Within r2SCAN+rVV10, RaS3Ti [Cmc2_1, no. 36] is found to have an energy of formation of -1.96 eV per atom.